Calculated properties

At the HSE06 level, GaAl₃P₃As in R3m, rhombohedral shows a computed lowest direct band-gap energy E_dir of 2.715 eV.
At the PBEsol level, the (100) surface of In₃AsSb₂ in I-4m2, tetragonal (film thickness 9.1 Å) shows an E_surf of 0.5 J/m^2.